According to HSE, Br2ClHo (C2/m) (remark: 4f levels left out) has a theoretical minimum direct band gap of 5.12 eV.
According to HSE, CaTiMo(PO4)3 (R3c) has a theoretical minimum direct band gap of 1.47 eV.
According to HSE, Br8RbV2 (P-1) has a theoretical minimum direct band gap of 0.40 eV.
At the HSE level, Li2CeNpF8 (I-4) shows a theoretical minimum direct band gap of 3.81 eV.
According to HSE, K2LiSnF6 (R-3m) has a theoretical minimum direct band gap of 3.66 eV, a theoretical band-gap energy (incl. SOC) of 3.52 eV and a theoretical minimum direct band gap with spin-orbit coupling of 3.66 eV.
According to HSE, LiDyS2 (R-3m) (remark: 4f levels left out) has a theoretical minimum direct band gap of 3.94 eV.
At the r²SCAN+rVV10 level, PaRb2S6Sb2 (C2/m) shows a theoretical minimum direct band gap of 0.74 eV and a theoretical band-gap energy (incl. SOC) of 0.49 eV.
At the HSE level, C13H12N2O5 (P-1) shows a theoretical minimum direct band gap of 2.26 eV and a theoretical band-gap energy (incl. SOC) of 2.26 eV.
At the r²SCAN+rVV10 level, C32H30Fe2N4O2 (P-1) shows a theoretical minimum direct band gap of 2.61 eV.
At the HSE level, CuAu-ordered GaSb0.5As0.5 (P-4m2) shows a theoretical minimum direct band gap of 0.66 eV, a theoretical band-gap energy (incl. SOC) of 0.46 eV and a theoretical minimum direct band gap with spin-orbit coupling of 0.46 eV. Experimentally, GaSb0.5As0.5 (alloy, F-43m) has a band gap of 0.81 eV.
According to r²SCAN, Cl18LuNb6Tl (R3) has a theoretical minimum direct band gap of 1.17 eV and a theoretical band-gap energy (incl. SOC) of 1.04 eV.
According to r²SCAN+rVV10, Ce2Cs2Se6Zr (C2/m) has a theoretical minimum direct band gap of 0.60 eV.